Calculated properties

BaCu2PdO4 (P4/mmm, tetragonal) was studied in r2SCAN, where its net magnetization equals 0.00 μB per atom. CaCo4As3 (P4/mmm, tetragonal) was studied in r2SCAN, where its bulk modulus K equals 104 GPa. Within r2SCAN, Y2CuSi3 (Pmm2) is found to have an atomic volume of 18.7 Å3/atom. Within PBE, TaVOs4Ga2 (P4/mmm, tetragonal) is found to have an atomic volume of 14.6 Å3/atom.